Formula & Symmetry & Case & Theory & Remark & Result \\
\hline
amorphous SiCN:H dielectric whose H atomic fraction is 39% (represented by Si$_{36}$N$_{22}$C$_{28}$H$_{54}$) & - & reaction Si-C + H2O → Si-OH + H-C of one molecule with one Si-C bond, attack at the Si of one SiN1C3 unit, 1.9 Å bond taken as typical, leaving C attached to 1 H and 3 Si at 104°, 110° and 121° to this bond & r2SCAN on r2SCAN+rVV10 geometries & barely checked against measurements; the glass is a bond-switching model; probably about 0.2 eV too low, to judge by coupled cluster on molecules & E(TS) − E(free molecule) − E(empty glass) 2.31 eV; reaction barrier measured from the molecule's most stable state beside the bond 2.09 eV \\
gas-phase reaction Ru(C6H6) + Si(OH)4 → RuH(OSi(OH)3)(C6H6) & - & second reactant: a molecular model of a silanol, in a model with no Si-H; surface modeled: silica & transition-state theory with Eckart tunneling on ωB97M-V//ωB97X-D3(BJ) (ωB97X-V for some structures) & not checked against measurements; another of the model's groups binds in the highest saddle, which may lie too low; needs a change of spin, so may be far slower; overstated, as the saddle lies below the reactants & log10 per-collision reaction probability (singlet PES, HPL, 100 °C) -3.8; log10 per-collision reaction probability (singlet PES, HPL, 200 °C) -4.4; log10 per-collision reaction probability (singlet PES, HPL, 300 °C) -4.7; log10 per-collision reaction probability (singlet PES, HPL, 400 °C) -4.9 \\
tin substituting for gallium together with added hydrogen near the amorphous Al$_{2}$O$_{3}$/amorphous InGa$_{3}$Zn$_{2}$O$_{8}$ interface & - & at a depth of 0.7 Å in amorphous InGa$_{3}$Zn$_{2}$O$_{8}$ from interface 1 & TASK & one site in one model; a metastable level in HSE06; the same calculation in HSE06 missed its lab check & ε(+1/0) − E$_{VBM}$, a-InGa$_{3}$Zn$_{2}$O$_{8}$ 1.11 eV \\
isolated Ti atom on free-standing monolayer 1H-MoS$_{2}$ stretched biaxially by 2%, with two closest-spaced S vacancies on opposite faces & - & as-landed position, N$_{sheet}$ = 79 with PBC & HSE06+rVV10 on r2SCAN+rVV10 geometries & - & E$_{HOMO}$ − E$_{vac}$ (atom side) -5.91 eV; bottom empty electronic level, measured from the vacuum level on the side where the atom sits -4.38 eV \\
Mo(110)/wz-Al$_{0.67}$Sc$_{0.33}$N(0001)/Mo(110) heterostructure under short-circuit conditions & - & 8 cation planes thick, ordered alloy with zigzag chains of the rarer cation, bcc Mo strained to fit the film, abrupt single-domain model, with 1 N added for each outermost cation at its top interface, polarized toward the top interface, at the interface that the polarization points away from & r2SCAN+rVV10 & not checked against measurements & number of contacts from film Sc to electrode Mo, normalized by interface area 15.7 per nm²; d$_{min}$(Sc_film–Mo_electrode) 2.76 Å; average length of interfacial contacts between Sc atoms of the film and Mo atoms of the electrode 3.29 Å \\
SiH(NMe2)3 adsorbed on bare monoclinic HfO2(-111) & - & molecularly adsorbed at 0.76 per nm² & rev-vdW-DF2//r2SCAN+rVV10 & not checked against measurements & ΔE$_{ads}$ (negative means binding) -1.56 eV \\
wurtzite AlN with Ca on 16.7% of the cation sites and Hf on 16.7% of the cation sites & - & (0001) film at -3% biaxial strain, one quasi-random Al32Ca8Hf8N48 cell & r2SCAN+rVV10 & - & mean Born effective charge of aluminum at right angles to the c axis 2.61 e; mean Z*$_{zz}$ of Al (z ∥ c) 2.72 e; mean Born effective charge of calcium at right angles to the c axis 2.23 e; mean Z*$_{zz}$ of Ca (z ∥ c) 2.22 e; mean Born effective charge of hafnium at right angles to the c axis 3.55 e; mean Z*$_{zz}$ of Hf (z ∥ c) 3.69 e \\
Cl-terminated Si(100)-(2×1), one Cl per dimer atom & - & etch step (*Ge)SiCl3 + Cl(g) → *Ge• + SiCl4(g) (Cl• breaking the last Si-Ge back bond, from the Si side; once the site has reacted with 2 Cl2; Ge in place of three of the site's Si neighbours), 1.18 nm² surface cell & HSE06-D3(BJ)//r2SCAN+rVV10 & this method missed its lab check on barriers; a lower path may exist; includes the strain of a crowded layer; other bonds change too; semilocal DFT tends to lower or remove radicals' barriers & reverse barrier from the adsorbed products 4.87 eV \\
amorphous Si$_{3}$N$_{4}$ surface with 4.3 NH$_{2}$ nm⁻² and 4.3 NH nm⁻² & - & reaction Mo(CO)6 → Mo(CO)5* + CO at a full inhibitor layer of butanoic acid (bound by nPrCOOH + NH2* → C4H7O2* + NH3; 4.3 per nm²), less one molecule per cell,, 1.16 nm² supercell & r2SCAN+rVV10 & not checked against measurements; an unconfirmed saddle; its edge-sharing tetrahedra may be unusually reactive; one patch of a glass that a learned potential made; the slab has a lower form & transition-state energy relative to the separated reactants 1.06 eV; transition-state energy relative to the adsorbed state 1.71 eV; transition-state energy difference between the inhibited and uninhibited surfaces (inhibited − uninhibited, each at its best site) 0.52 eV \\
a-In–Ga–Zn–O with cation ratio In:Ga:Zn = 2:1:2 & - & O atom (bonded to 2 In, 1 Ga and 1 Zn; 3.05 Å from the defect) at an O vacancy holding two H (charge 0; as two H on metals; the missing O was bonded to 3 In and 1 Ga; nearest metals Ga at 1.9 Å, In at 2.3 Å, In at 2.6 Å, In at 2.6 Å and Ga at 3.3 Å) & HSE06 on r2SCAN geometries & such values missed their lab check; a learned potential made the glass & C_Q(¹⁷O) -2.97 MHz \\
bare monoclinic WO3(001) & - & ordered monolayer of the carboxylic acid C12H24O3 (R-COOH → RCOO* + H*, R = 11-hydroxyundecyl, H* on a surface anion), 1.84 molecules per nm², 1 per cell & rev-vdW-DF2 & not checked against measurements; protons moved, so the layer isn't quite the equation's product & ΔE$_{rxn}$ per molecule (vs uncoated surface + gas, negative if favourable) -2.09 eV; energy change per unit area on reaction of the gas with the uncoated surface (negative if energy is released) -3.9 eV/nm² \\
aqueous equilibrium [Bi(C3H4N2)(H2O)7]³⁺ ⇌ [Bi(C3H4N2)(OH)(H2O)5]²⁺ + H2O + H⁺ & - & ligand, in any protonation state: imidazole & r2SCAN-D4/SMD//B3LYP-D4 with no outer waters and a literature proton hydration energy & the same calculation in ωB97M-V/SMD missed its lab check; the method's mean absolute error on like measurements is 4.0 log units & pKa value at 25 °C 0.1 \\
the gas-phase dissociative ionization e⁻ + AlMe3(AsH3) → AlMe3⁺ + AsH3 + 2 e⁻ & - & - & r2SCAN-D4//ωB97X-D3(BJ) & not checked against measurements & thermodynamic energy threshold E$_{thr}$ at 0 K 9.00 eV \\
N out-diffusion at the Rh(111) surface & - & 1.8 at./nm² of N, subsurface-to-surface migration between the most stable sites, starting depth up to 2.15 Å & BEEF-vdW + harmonic transition-state theory on rescaled rev-vdW-DF2 geometries and vibrations & - & base-10 logarithm of the rate constant in s⁻¹ at 200 °C 12.2; base-10 logarithm of the rate constant in s⁻¹ at 300 °C 12.4; base-10 logarithm of the rate constant in s⁻¹ at 400 °C 12.5 \\
alpha-aluminium oxide & R$\bar{3}$c, rhombohedral & substitutional Sr on the Al site (SrAl), q = -1, Sr displaced from the lattice site, without electron-phonon scattering, isotropic average & PBEsol (partly with r2SCAN force constants) + T-matrix and Boltzmann transport & the same calculation in r2SCAN missed its lab check on dopants that give free carriers; the defect's scattering is probably a little low & lattice thermal conductivity κ$_{L}$ (300 K, 1e17 defects/cm³) 36.4 W/(m K); lattice component of the thermal conductivity at 300 K with 1 × 10¹⁸ defects per cm³ 36.2 W/(m K); κ$_{ph}$ (T = 300 K, n$_{def}$ = 1 × 10¹⁹ cm⁻³) 34.4 W/(m K); lattice thermal conductivity at 300 K for a defect concentration of 1 × 10²⁰ cm⁻³ 26.0 W/(m K); lattice thermal conductivity at 300 K for a defect concentration of 1 × 10²¹ cm⁻³ 12.7 W/(m K) \\
a-SiO$_{2}$ slab with 4.1 surface OH per nm² & - & reaction O-H* + Hf(MeCp)2Me(OMe) → O-Hf(MeCp)2Me* + MeOH (Hf(MeCp)2Me(OMe) = methoxo(methyl)bis(methylcyclopentadienyl)hafnium) at a full inhibitor layer of (dimethylamino)trimethylsilane (bound by SiMe3(NMe2) + H* → SiC3H9* + C2H7N; 2.8 per nm²), less one molecule per cell,, 1.45 nm² supercell & rev-vdW-DF2//r2SCAN+rVV10 & not checked against measurements; an unconfirmed saddle; one patch of a glass that a learned potential made; the slab has a lower form & transition-state energy relative to the separated reactants -0.03 eV; transition-state energy relative to the adsorbed state 0.82 eV; transition-state energy difference between the inhibited and uninhibited surfaces (inhibited − uninhibited, each at its best site) 0.69 eV \\